Calculated properties

calcium ferrite-type CaAl2O4(100), outermost layer Ca, subsurface O, from the bulk band edges
functional: r2SCAN
EA: -0.5 eV

AgCu3O2 [R-3m], (0001) surface, ending in O over AgCu3, from the bulk band edges
functional: r2SCAN
EA: 4.2 eV

Sn2WO5(100) [P21/c], outermost layer O, subsurface Sn, from the bulk band edges
functional: r2SCAN+rVV10
EA: 3.6 eV

barium zincate (BaZnO2) [P3121], (10-10) face, outermost layer ZnO, subsurface ZnO, from the bulk band edges
functional: HSE06
EA: 2.1 eV

ZnIn2SnAs4 [I-42m], (101) surface, ending in half a plane of Zn over As, from the bulk band edges
functional: r2SCAN+rVV10
EA: 4.8 eV

C5H3ClCuNS(100) [P21/c], outermost layer Cl, subsurface H, from the bulk band edges
functional: HSE06
EA: 2.1 eV

AgPdF6 [P-1], (01-1) surface, ending in F over F and F, from the bulk band edges
functional: r2SCAN
EA: 8.2 eV

La5Gd3O12(010) [P1], outermost layer GdO2, subsurface La2O, from the bulk band edges
functional: HSE06
EA: 0.0 eV

elpasolite Cs2NaBiF6(100) [Fm-3m], outermost layer NaBiF4, subsurface Cs2F2, from the bulk band edges
functional: HSE06
EA: 0.0 eV

CaBPO5 [P3121], (10-10) surface, ending in O (out of CaO) over O, P, Ca (out of CaO) and O, from the bulk band edges
functional: r2SCAN
EA: 1.1 eV

iron trialuminide (FeAl3) [P42/mnm], (111) face, outermost layer 2 Al, subsurface Fe, from the bulk band edges
functional: HSE06
EA: 3.8 eV

LiCa2InGe2(100) [Pnma], outermost layer Li (out of LiCa), subsurface Ca (out of LiCa) and CaIn, from the bulk band edges
functional: r2SCAN
EA: 2.2 eV

Zn4Ta2O9 [P-3c1], (10-10) surface, ending in Zn2O2 over O, from the bulk band edges
functional: r2SCAN
EA: 3.0 eV

Sc2SeS2(103) [Immm], outermost layer S, subsurface Sc2Se, from the bulk band edges
functional: HSE06
EA: 4.0 eV

rubidium hexafluorosilicate (Rb2SiF6) [Fm-3m], (111) face, outermost layer Rb, subsurface 3 F, from the bulk band edges
functional: r2SCAN
EA: -0.2 eV

potassium tetrafluoroberyllate (K2BeF4) [Pnma], (100) face, outermost layer K (out of KF), subsurface F (out of KF), K, 3 F, Be, Be, 3 F, K, KF, KF and K, from the bulk band edges
functional: r2SCAN
EA: -1.0 eV